Relaxed structures from a DFT study of an ordered alloy with Mn on 1 of 8 Ti sites in TiN (Fm-3m); neutral Ti7MnN8 cell of symmetry Fm-3m, in tension along [100]

They can include metastable forms, forms that only their symmetry keeps from distorting, and reference structures, such as a clean host or a free molecule. Many lattices were held, and may come from another functional.

The crystal with its guest (Ti7MnN8, net moment 3.7 μB), relaxed in r2SCAN with the lattice free:
{"group": "Fm-3m", "cell": {"a": 8.489}, "sites": [["Mn", "4a", 0, 0, 0], ["N", "8c", 0.25, 0.25, 0.25], ["N", "24e", 0, 0, 0.2553], ["Ti", "4b", 0, 0, 0.5], ["Ti", "24d", 0, 0.25, 0.25]]}

The crystal with its guest (Ti7MnN8, net moment 3.7 μB), relaxed in r2SCAN with its tensile strain held at 1% and its other strains free:
{"group": "I4/mmm", "cell": {"a": 5.991, "c": 8.574}, "sites": [["Mn", "2a", 0, 0, 0], ["N", "4d", 0, 0.5, 0.25], ["N", "4e", 0, 0, 0.2558], ["N", "8h", 0.2449, 0.2449, 0.5], ["Ti", "2b", 0, 0, 0.5], ["Ti", "4c", 0, 0.5, 0], ["Ti", "8f", 0.25, 0.25, 0.25]]}

The crystal with its guest (Ti7MnN8, net moment 3.7 μB), relaxed in r2SCAN with its tensile strain held at 2.5% and its other strains free:
{"group": "I4/mmm", "cell": {"a": 5.973, "c": 8.702}, "sites": [["Mn", "2a", 0, 0, 0], ["N", "4d", 0, 0.5, 0.25], ["N", "4e", 0, 0, 0.2568], ["N", "8h", 0.2452, 0.2452, 0.5], ["Ti", "2b", 0, 0, 0.5], ["Ti", "4c", 0, 0.5, 0], ["Ti", "8f", 0.25, 0.25, 0.25]]}

The crystal with its guest (Ti7MnN8, net moment 3.7 μB), relaxed in r2SCAN with its tensile strain held at 5% and its other strains free:
{"group": "I4/mmm", "cell": {"a": 5.947, "c": 8.914}, "sites": [["Mn", "2a", 0, 0, 0], ["N", "4d", 0, 0.5, 0.25], ["N", "4e", 0, 0, 0.2585], ["N", "8h", 0.2455, 0.2455, 0.5], ["Ti", "2b", 0, 0, 0.5], ["Ti", "4c", 0, 0.5, 0], ["Ti", "8f", 0.25, 0.25, 0.25]]}

The crystal with its guest (Ti7MnN8, net moment 3.7 μB), relaxed in r2SCAN with its tensile strain held at 7.5% and its other strains free:
{"group": "I4/mmm", "cell": {"a": 5.923, "c": 9.126}, "sites": [["Mn", "2a", 0, 0, 0], ["N", "4d", 0, 0.5, 0.25], ["N", "4e", 0, 0, 0.2601], ["N", "8h", 0.246, 0.246, 0.5], ["Ti", "2b", 0, 0, 0.5], ["Ti", "4c", 0, 0.5, 0], ["Ti", "8f", 0.25, 0.25, 0.25]]}

The crystal with its guest (Ti7MnN8, net moment 3.6 μB), relaxed in r2SCAN with its tensile strain held at 10% and its other strains free:
{"group": "I4/mmm", "cell": {"a": 5.9, "c": 9.338}, "sites": [["Mn", "2a", 0, 0, 0], ["N", "4d", 0, 0.5, 0.25], ["N", "4e", 0, 0, 0.2616], ["N", "8h", 0.2466, 0.2466, 0.5], ["Ti", "2b", 0, 0, 0.5], ["Ti", "4c", 0, 0.5, 0], ["Ti", "8f", 0.25, 0.25, 0.25]]}

The crystal with its guest (Ti7MnN8, net moment 3.5 μB), relaxed in r2SCAN with its tensile strain held at 12.5% and its other strains free:
{"group": "I4/mmm", "cell": {"a": 5.878, "c": 9.551}, "sites": [["Mn", "2a", 0, 0, 0], ["N", "4d", 0, 0.5, 0.25], ["N", "4e", 0, 0, 0.2632], ["N", "8h", 0.2472, 0.2472, 0.5], ["Ti", "2b", 0, 0, 0.5], ["Ti", "4c", 0, 0.5, 0], ["Ti", "8f", 0.25, 0.25, 0.25]]}

The crystal with its guest (Ti7MnN8, net moment 3.1 μB), relaxed in r2SCAN with its tensile strain held at 17.5% and its other strains free:
{"group": "I4/mmm", "cell": {"a": 5.835, "c": 9.975}, "sites": [["Mn", "2a", 0, 0, 0], ["N", "4d", 0, 0.5, 0.25], ["N", "4e", 0, 0, 0.2669], ["N", "8h", 0.2484, 0.2484, 0.5], ["Ti", "2b", 0, 0, 0.5], ["Ti", "4c", 0, 0.5, 0], ["Ti", "8f", 0.25, 0.25, 0.25]]}

The crystal with its guest (Ti7MnN8, net moment 3 μB), relaxed in r2SCAN with its tensile strain held at 20% and its other strains free:
{"group": "I4/mmm", "cell": {"a": 5.814, "c": 10.187}, "sites": [["Mn", "2a", 0, 0, 0], ["N", "4d", 0, 0.5, 0.25], ["N", "4e", 0, 0, 0.2689], ["N", "8h", 0.2492, 0.2492, 0.5], ["Ti", "2b", 0, 0, 0.5], ["Ti", "4c", 0, 0.5, 0], ["Ti", "8f", 0.25, 0.25, 0.25]]}

The crystal with its guest (Ti7MnN8, net moment 3.3 μB), relaxed in r2SCAN with its tensile strain held at 15% and its other strains free:
{"group": "I4/mmm", "cell": {"a": 5.856, "c": 9.763}, "sites": [["Mn", "2a", 0, 0, 0], ["N", "4d", 0, 0.5, 0.25], ["N", "4e", 0, 0, 0.265], ["N", "8h", 0.2478, 0.2478, 0.5], ["Ti", "2b", 0, 0, 0.5], ["Ti", "4c", 0, 0.5, 0], ["Ti", "8f", 0.25, 0.25, 0.25]]}

The crystal with its guest (Ti7MnN8, net moment 2.7 μB), relaxed in PBEsol with the lattice free:
{"group": "Fm-3m", "cell": {"a": 8.395}, "sites": [["Mn", "4b", 0, 0, 0.5], ["N", "8c", 0.25, 0.25, 0.25], ["N", "24e", 0, 0, 0.2482], ["Ti", "4a", 0, 0, 0], ["Ti", "24d", 0, 0.25, 0.25]]}

The crystal with its guest (Ti7MnN8, net moment 2.8 μB), relaxed in PBEsol with its tensile strain held at 1% and its other strains free:
{"group": "I4/mmm", "cell": {"a": 5.923, "c": 8.479}, "sites": [["Mn", "2a", 0, 0, 0], ["N", "4d", 0, 0.5, 0.25], ["N", "4e", 0, 0, 0.2538], ["N", "8h", 0.2488, 0.2488, 0.5], ["Ti", "2b", 0, 0, 0.5], ["Ti", "4c", 0, 0.5, 0], ["Ti", "8f", 0.25, 0.25, 0.25]]}

The crystal with its guest (Ti7MnN8, net moment 2.8 μB), relaxed in PBEsol with its tensile strain held at 2.5% and its other strains free:
{"group": "I4/mmm", "cell": {"a": 5.901, "c": 8.605}, "sites": [["Mn", "2a", 0, 0, 0], ["N", "4d", 0, 0.5, 0.25], ["N", "4e", 0, 0, 0.2567], ["N", "8h", 0.25, 0.25, 0], ["Ti", "2b", 0, 0, 0.5], ["Ti", "4c", 0, 0.5, 0], ["Ti", "8f", 0.25, 0.25, 0.25]]}

The crystal with its guest (Ti7MnN8, net moment 2.6 μB), relaxed in PBEsol with its tensile strain held at 5% and its other strains free:
{"group": "I4/mmm", "cell": {"a": 5.869, "c": 8.814}, "sites": [["Mn", "2a", 0, 0, 0], ["N", "4d", 0, 0.5, 0.25], ["N", "4e", 0, 0, 0.2598], ["N", "8h", 0.2482, 0.2482, 0], ["Ti", "2b", 0, 0, 0.5], ["Ti", "4c", 0, 0.5, 0], ["Ti", "8f", 0.25, 0.25, 0.25]]}

The crystal with its guest (Ti7MnN8, net moment 2.5 μB), relaxed in PBEsol with its tensile strain held at 7.5% and its other strains free:
{"group": "I4/mmm", "cell": {"a": 5.844, "c": 9.024}, "sites": [["Mn", "2a", 0, 0, 0], ["N", "4d", 0, 0.5, 0.25], ["N", "4e", 0, 0, 0.2622], ["N", "8h", 0.2472, 0.2472, 0], ["Ti", "2b", 0, 0, 0.5], ["Ti", "4c", 0, 0.5, 0], ["Ti", "8f", 0.25, 0.25, 0.25]]}

The crystal with its guest (Ti7MnN8, net moment 2.4 μB), relaxed in PBEsol with its tensile strain held at 10% and its other strains free:
{"group": "I4/mmm", "cell": {"a": 5.824, "c": 9.234}, "sites": [["Mn", "2a", 0, 0, 0], ["N", "4d", 0, 0.5, 0.25], ["N", "4e", 0, 0, 0.2645], ["N", "8h", 0.2468, 0.2468, 0], ["Ti", "2b", 0, 0, 0.5], ["Ti", "4c", 0, 0.5, 0], ["Ti", "8f", 0.25, 0.25, 0.25]]}

The crystal with its guest (Ti7MnN8, net moment 2.3 μB), relaxed in PBEsol with its tensile strain held at 12.5% and its other strains free:
{"group": "I4/mmm", "cell": {"a": 5.803, "c": 9.444}, "sites": [["Mn", "2a", 0, 0, 0], ["N", "4d", 0, 0.5, 0.25], ["N", "4e", 0, 0, 0.267], ["N", "8h", 0.2464, 0.2464, 0], ["Ti", "2b", 0, 0, 0.5], ["Ti", "4c", 0, 0.5, 0], ["Ti", "8f", 0.25, 0.25, 0.25]]}

The crystal with its guest (Ti7MnN8, net moment 2.2 μB), relaxed in PBEsol with its tensile strain held at 15% and its other strains free:
{"group": "I4/mmm", "cell": {"a": 5.784, "c": 9.654}, "sites": [["Mn", "2a", 0, 0, 0], ["N", "4d", 0, 0.5, 0.25], ["N", "4e", 0, 0, 0.2696], ["N", "8h", 0.2463, 0.2463, 0], ["Ti", "2b", 0, 0, 0.5], ["Ti", "4c", 0, 0.5, 0], ["Ti", "8f", 0.25, 0.25, 0.25]]}

The crystal with its guest (Ti7MnN8, net moment 2 μB), relaxed in PBEsol with its tensile strain held at 17.5% and its other strains free:
{"group": "I4/mmm", "cell": {"a": 5.765, "c": 9.864}, "sites": [["Mn", "2a", 0, 0, 0], ["N", "4d", 0, 0.5, 0.25], ["N", "4e", 0, 0, 0.2728], ["N", "8h", 0.2459, 0.2459, 0], ["Ti", "2b", 0, 0, 0.5], ["Ti", "4c", 0, 0.5, 0], ["Ti", "8f", 0.25, 0.25, 0.25]]}

The crystal with its guest (Ti7MnN8, net moment 2 μB), relaxed in PBEsol with its tensile strain held at 20% and its other strains free:
{"group": "I4/mmm", "cell": {"a": 5.747, "c": 10.074}, "sites": [["Mn", "2a", 0, 0, 0], ["N", "4d", 0, 0.5, 0.25], ["N", "4e", 0, 0, 0.2761], ["N", "8h", 0.2457, 0.2457, 0], ["Ti", "2b", 0, 0, 0.5], ["Ti", "4c", 0, 0.5, 0], ["Ti", "8f", 0.25, 0.25, 0.25]]}

The crystal with its guest (Ti7MnN8, net moment 2.1 μB), relaxed in PBEsol with its tensile strain held at 16.25% and its other strains free:
{"group": "I4/mmm", "cell": {"a": 5.774, "c": 9.759}, "sites": [["Mn", "2a", 0, 0, 0], ["N", "4d", 0, 0.5, 0.25], ["N", "4e", 0, 0, 0.2712], ["N", "8h", 0.246, 0.246, 0], ["Ti", "2b", 0, 0, 0.5], ["Ti", "4c", 0, 0.5, 0], ["Ti", "8f", 0.25, 0.25, 0.25]]}

The crystal with its guest (Ti7MnN8, net moment 3.5 μB), relaxed in RPBE with the lattice free:
{"group": "Fm-3m", "cell": {"a": 8.564}, "sites": [["Mn", "4a", 0, 0, 0], ["N", "8c", 0.25, 0.25, 0.25], ["N", "24e", 0, 0, 0.2548], ["Ti", "4b", 0, 0, 0.5], ["Ti", "24d", 0, 0.25, 0.25]]}

The crystal with its guest (Ti7MnN8, net moment 3.5 μB), relaxed in RPBE with its tensile strain held at 1% and its other strains free:
{"group": "I4/mmm", "cell": {"a": 6.041, "c": 8.65}, "sites": [["Mn", "2a", 0, 0, 0], ["N", "4d", 0, 0.5, 0.25], ["N", "4e", 0, 0, 0.2559], ["N", "8h", 0.2456, 0.2456, 0.5], ["Ti", "2b", 0, 0, 0.5], ["Ti", "4c", 0, 0.5, 0], ["Ti", "8f", 0.25, 0.25, 0.25]]}

The crystal with its guest (Ti7MnN8, net moment 3.5 μB), relaxed in RPBE with its tensile strain held at 2.5% and its other strains free:
{"group": "I4/mmm", "cell": {"a": 6.02, "c": 8.778}, "sites": [["Mn", "2a", 0, 0, 0], ["N", "4d", 0, 0.5, 0.25], ["N", "4e", 0, 0, 0.2574], ["N", "8h", 0.2462, 0.2462, 0.5], ["Ti", "2b", 0, 0, 0.5], ["Ti", "4c", 0, 0.5, 0], ["Ti", "8f", 0.25, 0.25, 0.25]]}

The crystal with its guest (Ti7MnN8, net moment 3.4 μB), relaxed in RPBE with its tensile strain held at 5% and its other strains free:
{"group": "I4/mmm", "cell": {"a": 5.988, "c": 8.992}, "sites": [["Mn", "2a", 0, 0, 0], ["N", "4d", 0, 0.5, 0.25], ["N", "4e", 0, 0, 0.2593], ["N", "8h", 0.2474, 0.2474, 0.5], ["Ti", "2b", 0, 0, 0.5], ["Ti", "4c", 0, 0.5, 0], ["Ti", "8f", 0.25, 0.25, 0.25]]}

The crystal with its guest (Ti7MnN8, net moment 3.3 μB), relaxed in RPBE with its tensile strain held at 7.5% and its other strains free:
{"group": "I4/mmm", "cell": {"a": 5.959, "c": 9.206}, "sites": [["Mn", "2a", 0, 0, 0], ["N", "4d", 0, 0.5, 0.25], ["N", "4e", 0, 0, 0.2613], ["N", "8h", 0.2486, 0.2486, 0.5], ["Ti", "2b", 0, 0, 0.5], ["Ti", "4c", 0, 0.5, 0], ["Ti", "8f", 0.25, 0.25, 0.25]]}

The crystal with its guest (Ti7MnN8, net moment 3 μB), relaxed in RPBE with its tensile strain held at 10% and its other strains free:
{"group": "I4/mmm", "cell": {"a": 5.931, "c": 9.42}, "sites": [["Mn", "2a", 0, 0, 0], ["N", "4d", 0, 0.5, 0.25], ["N", "4e", 0, 0, 0.2635], ["N", "8h", 0.25, 0.25, 0.5], ["Ti", "2b", 0, 0, 0.5], ["Ti", "4c", 0, 0.5, 0], ["Ti", "8f", 0.25, 0.25, 0.25]]}

The crystal with its guest (Ti7MnN8, net moment 2.6 μB), relaxed in RPBE with its tensile strain held at 12.5% and its other strains free:
{"group": "I4/mmm", "cell": {"a": 5.9, "c": 9.634}, "sites": [["Mn", "2a", 0, 0, 0], ["N", "4d", 0, 0.5, 0.25], ["N", "4e", 0, 0, 0.2663], ["N", "8h", 0.2478, 0.2478, 0], ["Ti", "2b", 0, 0, 0.5], ["Ti", "4c", 0, 0.5, 0], ["Ti", "8f", 0.25, 0.25, 0.25]]}

The crystal with its guest (Ti7MnN8, net moment 2.2 μB), relaxed in RPBE with its tensile strain held at 17.5% and its other strains free:
{"group": "I4/mmm", "cell": {"a": 5.856, "c": 10.063}, "sites": [["Mn", "2a", 0, 0, 0], ["N", "4d", 0, 0.5, 0.25], ["N", "4e", 0, 0, 0.2716], ["N", "8h", 0.2467, 0.2467, 0], ["Ti", "2b", 0, 0, 0.5], ["Ti", "4c", 0, 0.5, 0], ["Ti", "8f", 0.25, 0.25, 0.25]]}

The crystal with its guest (Ti7MnN8, net moment 2.2 μB), relaxed in RPBE with its tensile strain held at 20% and its other strains free:
{"group": "I4/mmm", "cell": {"a": 5.834, "c": 10.277}, "sites": [["Mn", "2a", 0, 0, 0], ["N", "4d", 0, 0.5, 0.25], ["N", "4e", 0, 0, 0.2738], ["N", "8h", 0.2462, 0.2462, 0], ["Ti", "2b", 0, 0, 0.5], ["Ti", "4c", 0, 0.5, 0], ["Ti", "8f", 0.25, 0.25, 0.25]]}

The crystal with its guest (Ti7MnN8, net moment 2.4 μB), relaxed in RPBE with its tensile strain held at 15% and its other strains free:
{"group": "I4/mmm", "cell": {"a": 5.875, "c": 9.849}, "sites": [["Mn", "2a", 0, 0, 0], ["N", "4d", 0, 0.5, 0.25], ["N", "4e", 0, 0, 0.2692], ["N", "8h", 0.2468, 0.2468, 0], ["Ti", "2b", 0, 0, 0.5], ["Ti", "4c", 0, 0.5, 0], ["Ti", "8f", 0.25, 0.25, 0.25]]}
